Simulation summary

* GdHg<sub>4</sub>Cd<sub>3</sub> (No. 229): r2SCAN net moment 0.99 μB per atom
* iron cyanamide (No. 194): r2SCAN+rVV10 net moment 0.00 μB per atom
* Tl2SnTeO6 (P-31c): r2SCAN net moment 0.00 μB per atom
* BaCuFeO<sub>3</sub> (No. 15): r2SCAN (remark: the magnetic order is undecided) net moment 0.00 μB per atom
* MnSbS<sub>2</sub>Cl (No. 62): PBE net moment 0.00 μB per atom
* BaScS<sub>2</sub>Cl (No. 62): r2SCAN+rVV10 net moment 0.00 μB per atom
* LuSiNS<sub>2</sub> (No. 4): HSE06 net moment 0.00 μB per atom
* Ce<sub>2</sub>PtAs<sub>2</sub> (No. 194): r2SCAN net moment 0.00 μB per atom
* Cu2Cr5Se8 (Pm): r2SCAN+rVV10 net moment 1.07 μB per atom
* Na<sub>2</sub>SrSn<sub>4</sub> (No. 63): PBE net moment 0.00 μB per atom
* Na<sub>2</sub>MoO<sub>3</sub>(SeO<sub>3</sub>) (No. 173): r2SCAN+U net moment 0.00 μB per atom
* Li4CoO4 (Cmcm): PBE net moment 0.00 μB per atom
* PbMgF<sub>6</sub> (No. 148): r2SCAN+U net moment 0.00 μB per atom
* AuIrF<sub>7</sub> (No. 74): PBE net moment 0.00 μB per atom
* zinc telluride (No. 218): PBE net moment 0.00 μB per atom
* V<sub>3</sub>As<sub>4</sub>O<sub>15</sub> (No. 1): r2SCAN+U (remark: the magnetic order is undecided) net moment 0.05 μB per atom